AlAg in Pbcm, 2 + 2 superlattice / r2SCAN meta-GGA / density of states within about 0.4 eV of the Fermi level 0.239 states/eV per atom
SnGeSi<sub>4</sub> in I-4m2, 1 + 1 superlattice / DFT (PBE) / longitudinal speed of sound in a polycrystal 6.183 km/s / transverse speed of sound in a polycrystal 3.711 km/s / elastic Debye temperature 427.9 K
Al<sub>3</sub>Ga<sub>3</sub>Sb<sub>2</sub>As<sub>4</sub> in Pc, 2 + 2 superlattice / PBE0 (remark: doubtful: differences from other cells or methods may come from unequal k-meshes, smearings or other settings) / calculated band gap 1.43 eV
InGaSSe, two-dimensional (2D) nanosheet, two layers, turned 180°, Se over In / HSE06+D3(BJ) (remark: doubtful) / electron affinity 4.51 eV
ScYInGaN<sub>4</sub> in R-3m, 2 + 2 superlattice / DFT (PBEsol) / volume 11.8 Å³ per atom
LiTi2O3 in P-3m1 / DFT (PBE) (remark: doubtful: the average over energy may be far from the value at the Fermi level itself, and can even change the other way) / density of states within about 0.4 eV of the Fermi level 0.344 states/eV per atom
AgAuNi2Pd2Sn2 in P3m1, 2 + 2 superlattice / PET-OMat-S (machine-learned potential) / volume 18.8 Å³ per atom
Cd2AsBr, sheet, two layers, parallel, Cd over Br / DFT-LDA (remark: doubtful) / work function 4.80 eV
KLiTaNbO<sub>6</sub> in R3, 2 + 2 superlattice / DFT (PBEsol) (remark: doubtful: the result may have an error that comes from the set-up or the analysis) / mean electron effective mass 0.94 electron masses
InGaAs2 in P-4m2 / DFT (PBEsol) / lattice constant a 4.149 Å / lattice constant c 17.68 Å / density 5.472 g/cm³ / mean distance to the nearest neighbour 2.533 Å / mean distance from As to its 4 nearest neighbours 2.546 Å
PtNiGe2 in Pmc21 / DFT (PBE) / formation energy -0.39 eV per atom
AlGaN<sub>2</sub> in P-4m2, 4 + 4 superlattice / PET-OMAD-S (machine-learned potential) / volume 10.9 Å³ per atom
Rh2SiGe in Pmc21, 1 + 1 superlattice / SevenNet-0 (machine-learned potential) / bulk modulus 159 GPa
AlGaP<sub>2</sub>O<sub>8</sub> in C2, 1 + 1 superlattice / DFT-LDA / mean distance from Ga to its 4 nearest neighbours 1.811 Å / mean distance from Al to its 4 nearest neighbours 1.734 Å
SnPbP<sub>2</sub> in P2/m, 1 + 1 superlattice / revTPSS (remark: doubtful: it includes the strain energy of another functional's geometry) / formation energy 0.09 eV per atom
HfZrCo4 in F-43m, 1 + 1 superlattice / DFT-LDA / volume 12.6 Å³ per atom
AsSbSe<sub>2</sub>Te, two-dimensional (2D) nanosheet, two layers, parallel, Se over Se / HSE03 (remark: doubtful) / electron affinity 4.67 eV
Ir<sub>4</sub>Pd<sub>3</sub>Au<sub>3</sub> in Pmmm, 1 + 1 superlattice / DFT (PBE) (remark: doubtful: it includes the strain energy of another functional's geometry) / formation energy 0.32 eV per atom
TaNbN2 in Imm2, 1 + 1 superlattice / SCAN / hole mass (harmonic mean over directions) 0.179 m_e
Zn2Hg2TeSSe2 in R3m, no. 160, 1/1 SL / SevenNet-l3i5 (machine-learned potential) / shear modulus (Hill average) 14.65 GPa / Young's modulus (Hill average) 39.61 GPa / elastic constant C11 63.97 GPa / elastic constant C12 31.94 GPa / elastic constant C13 32.84 GPa / elastic constant C33 81.52 GPa
rutile titanium dioxide in P4<sub>2</sub>/mnm / PET-OMat-S (machine-learned potential) / shear modulus (Hill average) 111.0 GPa / Young's modulus (Hill average) 283.1 GPa / elastic constant C11 263.3 GPa / elastic constant C12 168.0 GPa / elastic constant C13 151.2 GPa / elastic constant C33 466.8 GPa [measured: shear modulus 113.6 GPa (rutile, 298 K), Young's modulus 284.2 GPa (density 4250 kg/m3, read from graph), C11 271.43 GPa (rutile, single crystal, 298 K), C12 177.96 GPa (rutile, single crystal, 298 K), C13 149 GPa (rutile, single crystal, 293 K), C33 479 GPa (rutile, single crystal)]
InGaPAs in P3m1 / DFT (PBE) / volume 25.4 Å³ per atom
tantalum disulfide (TaS<sub>2</sub>), two-dimensional (2D) nanosheet, two layers, parallel, S over Ta / rSCAN / work function 6.13 eV
cesium calcium bromide (CsCaBr<sub>3</sub>) in P6<sub>3</sub>/mmc / PBE0@PBE / calculated band gap 6.22 eV